formula  system  method  remark  E_HOMO vs. vacuum level on the side with the atom [eV]  LUMO energy referenced to vacuum at the atom-bearing face [eV]
Ca single atom on pristine 1T-phase SnS2 monolayer, free-standing  where it lands, in a periodic sheet of 48 atoms  r2SCAN+rVV10  -  -5.11  -4.24
Ga adatom on a free-standing 1H-WS2 monolayer with a V_S2 column vacancy (top and bottom S of the same column missing)  where it lands, in a periodic sheet of 79 atoms  r2SCAN+rVV10  -  -5.00  -4.55
one Al atom on substrate-free monolayer 1H-MoS2 with a Mo-centred vacancy complex that includes all six S neighbours, three from each face  where it lands, in a periodic sheet of 74 atoms  r2SCAN+rVV10  -  -5.92  -5.52
one Ir atom on a substrate-free 1H-WS2 single layer with an isolated S vacancy in the upper atomic plane of S  where it lands from above, in a periodic sheet of 80 atoms  r2SCAN+rVV10  -  -5.48  -4.95
one gallium atom on an unsupported, defect-free hexagonal bilayer of SiO2  where it lands, in a periodic sheet of 84 atoms  HSE06+rVV10 on r2SCAN+rVV10 geometries  -  -3.42  -2.34
single Cr atom on freestanding 1H-MoSe2 monolayer with two adjacent Se column vacancies (four Se atoms missing)  where it lands, in a periodic sheet of 77 atoms  HSE06+rVV10 on r2SCAN+rVV10 geometries  -  -5.34  -4.60
one In adatom on freestanding monolayer h-BN with a ring vacancy of six atoms  where it lands, in a periodic sheet of 66 atoms  r2SCAN+rVV10  -  -4.96  -4.12
single Pd atom on freestanding monolayer h-BN with a divacancy  where it lands, in a periodic sheet of 70 atoms  HSE06+rVV10 on r2SCAN+rVV10 geometries  -  -6.11  -4.05
free-standing monolayer h-BN with a Stone-Wales defect and one adsorbed Mo atom  where it lands from above, in a periodic sheet of 72 atoms  HSE06+rVV10 on r2SCAN+rVV10 geometries  the atom heals the defect  -4.53  -1.79
one Ru atom on suspended single-layer 1H-MoTe2 with one O substituting for Te on the upper side  where it lands from above, in a periodic sheet of 63 atoms  r2SCAN+rVV10  -  -5.00  -4.28
one Ni atom on free-standing single-layer 1H-MoS2 with 2 S vacancies at nearest separation across the two faces, at +6% (tensile) biaxial strain  where it lands, in a periodic sheet of 79 atoms  HSE06+rVV10 on r2SCAN+rVV10 geometries  -  -6.14  -5.45
one Mg atom on free-standing monolayer h-BN with a single B vacancy whose 3 rim atoms are replaced by O  where it lands, in a periodic sheet of 71 atoms  HSE06+rVV10 on r2SCAN+rVV10 geometries  -  -4.73  -1.24
one platinum atom on an unsupported, defect-free monolayer of 1H-WSe2  where it lands, in a periodic sheet of 81 atoms  HSE06+rVV10 on r2SCAN+rVV10 geometries  -  -5.50  -3.46
lone Li atom on a substrate-free h-BN monolayer with a four-atom hole left by taking out one B and its three nearest neighbours  where it lands, in a periodic sheet of 68 atoms  r2SCAN+rVV10  -  -2.83  -2.34
Sc adatom on a free-standing 1H-WS2 monolayer with a V_S2 column vacancy (top and bottom S of the same column missing)  where it lands, in a periodic sheet of 79 atoms  r2SCAN+rVV10  -  -4.81  -4.09
one K atom on free-standing monolayer h-BN with a single B vacancy whose 3 rim atoms are replaced by O  where it lands, in a periodic sheet of 71 atoms  HSE06+rVV10 on r2SCAN+rVV10 geometries  -  -2.47  -1.84
one Sb atom on a substrate-free 1H-MoSe2 single layer with an isolated Se vacancy in the upper atomic plane of Se  where it lands from above, in a periodic sheet of 80 atoms  HSE06+rVV10 on r2SCAN+rVV10 geometries  -  -5.73  -5.17
isolated Li atom on defective free-standing ML GaS (one V_S, upper face)  where it lands from above, in a periodic sheet of 63 atoms  HSE06+rVV10 on r2SCAN+rVV10 geometries  -  -4.68  -3.78
one Ni atom on free-standing monolayer 1H-WSe2 with a vacancy of one W and all its six Se neighbours  where it lands, in a periodic sheet of 74 atoms  HSE06+rVV10 on r2SCAN+rVV10 geometries  -  -5.55  -4.90
Au adatom on a free-standing 1H-WS2 monolayer with a V_S2 column vacancy (top and bottom S of the same column missing)  where it lands, in a periodic sheet of 79 atoms  HSE06+rVV10 on r2SCAN+rVV10 geometries  -  -5.01  -4.10
isolated Sn atom on defective free-standing ML GaSe (one V_Se, upper face)  where it lands from above, in a periodic sheet of 63 atoms  r2SCAN+rVV10  -  -5.53  -4.72
single Cs atom on freestanding 1H-WS2 monolayer with two adjacent S column vacancies (four S atoms missing)  where it lands, in a periodic sheet of 77 atoms  r2SCAN+rVV10  -  -4.40  -3.93
single Ag adatom on free-standing pristine monolayer h-BN under 2% biaxial tensile strain  where it lands, in a periodic sheet of 72 atoms  HSE06+rVV10 on r2SCAN+rVV10 geometries  -  -4.55  -2.99
one Ru atom on free-standing monolayer 1H-MoSe2 with a vacancy of one Mo and all its six Se neighbours  where it lands, in a periodic sheet of 74 atoms  r2SCAN+rVV10  -  -5.34  -5.03